Calculated properties

Ba<sub>3</sub>Ta<sub>4</sub>O<sub>12</sub> (Im-3m, cubic) was studied in DFT (LDA), where its density of states within about 0.4 eV of the Fermi level equals 0.173 states/eV per atom.
Within rev-vdW-DF2, Cu2SnGeO6 (Pmm2) is found to have a density of states within about 0.4 eV of the Fermi level of 0.387 states/eV per atom.
a (010)-oriented monoclinic Sr2HfBiO6 surface (P21/c, monoclinic) (11.9 Å film) was studied in DFT (PBEsol), where its electron affinity equals 4.1 eV.
The (10-10) surface plane of Cu<sub>11</sub>Al (P-62m, hexagonal) (7.6 Å film) was studied in DFT (r2SCAN), where its work function equals 4.4 eV.
Within DFT (r2SCAN), the (11-20) surface of GaAl3As3Sb (P3m1) (8.2 Å film) is found to have a surface energy of 0.6 J/m².
Within DFT (PBEsol), gallium replacing palladium (Ga<sub>Pd</sub>) in MnP-type palladium monosilicide (Pnma, orthorhombic) (1 in 16) is found to have a substitution energy of 2.5 eV.
Within DFT (PBEsol), a neutral native oxygen interstitial (O<sub>i</sub>) in SrRhCoO<sub>6</sub> (P312, trigonal) (27-atom cell) is found to have a density of states within about 0.4 eV of the Fermi level of 0.676 states/eV per atom, a spin polarisation near the Fermi level of -6.90 %, a net spin moment of the cell of 5.893 μB and a largest spin moment on one atom of 0.821 μB.
Within DFT (r2SCAN), the (100) surface of Sr3Ga4 (Immm) (10.7 Å film) is found to have a mean distance to the nearest neighbour of 2.838 Å, a distance between the film's outermost nuclei of 8.878 Å and a shortest distance between two atoms of 2.421 Å.
Within hybrid DFT (HSE06), nitrogen replacing oxygen (N<sub>O</sub>) (site 2 of 6) in TaNbO<sub>5</sub> (C2, monoclinic) (10% N) is found to have a theoretical gap between filled and empty levels of 1.559 eV, a net spin moment of the cell of 1 μB and a largest spin moment on one atom of 0.557 μB.
A neutral Ti vacancy in Ti2RuB2 (P4/mbm) (30-atom cell) was studied in DFT (LDA), where its density of states within about 0.4 eV of the Fermi level equals 0.351 states/eV per atom.
The (101) surface plane of BaBe<sub>2</sub>N<sub>2</sub> (I4/mcm, tetragonal) (4.7 Å film) was studied in hybrid DFT (HSE06), where its electron affinity equals 1.0 eV.
A 2D slab of germanium(II) iodide (P6<sub>3</sub>mc, hexagonal) (2 layers) was studied in r2SCAN+rVV10, where its cleavage energy equals 0.2 J/m².
Within PET-MAD-S 1.6 (machine-learned potential), Zr2TiVC4 (R3m) is found to have a bulk modulus of 229 GPa.
Within DFT (r2SCAN), BaIrIn<sub>2</sub> (R3m, rhombohedral) is found to have a density of states within about 0.4 eV of the Fermi level of 0.533 states/eV per atom.
tetragonal H<sub>4</sub>NBr was studied in HSE06+D3 (remark: doubtful), where its hole mass (harmonic mean over directions) equals 1.287 m_e.
Within HISS, a neutral titanium-site vacancy (V<sub>Ti</sub>) (next to 3 O) in Ti<sub>8</sub>CO<sub>4</sub> (P-4m2, tetragonal) (26-atom cell) is found to have a density of states within about 0.4 eV of the Fermi level of 0.415 states/eV per atom.
Within DFT (r2SCAN), a neutral Al-on-As antisite (site 1 of 8) in GaAl3As4 (Cm) (32-atom cell) is found to have a mean outward shift of the defect site's first shell of neighbours of 0.105 Å and a largest shift of a host atom of 0.143 Å.
The (111) surface plane of L12 PtCu<sub>3</sub> (8.5 Å film) was studied in DFT (r2SCAN), where its work function equals 5.0 eV.
Copper replacing nickel (Cu<sub>Ni</sub>) in Zr<sub>2</sub>Ir<sub>2</sub>CoNiAl<sub>2</sub> (P-4m2, tetragonal) (1 in 4) was studied in DFT (r2SCAN), where its density of states within about 0.4 eV of the Fermi level equals 0.422 states/eV per atom, its spin polarisation near the Fermi level equals 37.51 % and its largest spin moment on one atom equals 1.484 μB.
A neutral S vacancy (site 2 of 6) in NbW3S6Te2 (Cm) (24-atom cell, from the pure elements) was studied in MS0 (remark: doubtful: it includes the strain energy of another functional's geometry), where its formation energy equals 3.2 eV.
Within BEEF-vdW, the (001) surface plane of Y<sub>3</sub>Co (Pnma, orthorhombic) (6.2 Å film) is found to have a density of states within about 0.2 eV of the Fermi level of 1.329 states/eV per atom.
The (110) surface of Co4Pt3Pd2Ni (P4/mmm) (3.8 Å film) was studied in hybrid DFT (HSE06) (remark: doubtful: the cells may be in different spin or electronic states, so their differences needn't come from the stated change), where its density of states within about 0.2 eV of the Fermi level equals 0.268 states/eV per atom, its spin polarisation near the Fermi level equals -5.69 % and its largest spin moment on one atom equals 2.491 μB.
Within DFT (LDA), PbCd<sub>3</sub>Se<sub>4</sub> (Pm, monoclinic) (remark: doubtful: it includes the strain energy of another functional's geometry) is found to have a formation energy of -0.4 eV per atom.
The (10-10) surface plane of δ-Pd<sub>2</sub>Al<sub>3</sub> (P-3m1, trigonal) (7.3 Å film) was studied in DFT (r2SCAN), where its density of states within about 0.2 eV of the Fermi level equals 0.319 states/eV per atom.